{"formula": "ordered Ga0.5Al0.5P", "sg": "P-4m2, no. 115", "xc": "DFT-PBEsol", "average electronic part of the relative permittivity": 9.628}